Calculated properties

## MoH2Cl3⁻(g) → MoHCl3(g) + H⁻(g)
ωB97M-V//ωB97X-D3(BJ) results
remark: not checked against measurements
dissociation energy at 0 K: 3.81 eV